DFT results

HISS predicts that an O vacancy with added N near the interface of orthorhombic Hf0.5Zr0.5O2(100) on amorphous SiO2 (depth into orthorhombic Hf0.5Zr0.5O2 from interface 1: 0.7 Å) (remark: one site in one model; a metastable level in HSE06; the same calculation in HSE06 missed its lab check) has a thermodynamic transition level (0/-1) with respect to the valence band maximum of orthorhombic Hf0.5Zr0.5O2 of 3.62 eV.